First-principles data

| compound | system | method | remark | ¹⁷O quadrupole coupling constant (C_Q) [MHz] | electric field gradient asymmetry parameter |
|---|---|---|---|---|---|
| a-InGaZnO4 (low density, 5.24 g/cc) | O atom (bonded to 2 Ga and 1 Zn; 3.11 Å from the defect) at an O vacancy holding one H (charge +1; as H on metal; the missing O was bonded to 1 Ga and 2 Zn; nearest metals Ga at 1.6 Å, Zn at 2.0 Å, Zn at 2.1 Å, Zn at 3.4 Å and Ga at 3.6 Å) | r²SCAN | such values missed their lab check; a learned potential made the glass | 4.07 | 0.38 |